PET-OMat-S (machine-learned potential) gives Ba₃CaRu₂O₈Cl [Cm] (dopant pair: middle) a pair interaction energy (negative = attractive) of 0.101 eV.

DFT (LDA) gives the (110) surface of intermetallic Au₃Ag₂ [P4/m] (13.5 Å thick layer) a computed bandgap energy of 0.00 eV.

DFT-PBEsol predicts that the (110) surface of M-type gadolinium tantalate (4.8 Å thick layer) has a maximum spin magnetic moment on a single atom of 6.798 Bohr magnetons.

PET-MAD-S 1.6 (machine-learned potential) predicts that Hf replacing Ti in intermetallic Ti₂WNi [Fm3̄m] (sublattice concentration 1/16) has an energy of substitution of 0.23 eV.

OFR2 gives intermetallic MoIr₂Rh₄Ga [P4/mmm] a formation energy per atom of -0.30 eV/atom.

PET-OMat-S (machine-learned potential) gives Sc2Ru3Al [Cmmm] a formation energy per atom of -0.53 eV/atom.

MACE-MPA-0 (machine-learned potential) gives Ti₃Co₂Si₃ (titanium cobalt silicide) [Cmcm] a bulk modulus B of 174 GPa.

r2SCAN+rVV10 gives P replacing N in Ca₂CoNiN₂ (calcium cobalt nickel nitride) [P4₂/mnm] (sublattice concentration 1/8) (remark: doubtful: it includes the strain energy of another functional's geometry) an energy of substitution of 1.98 eV.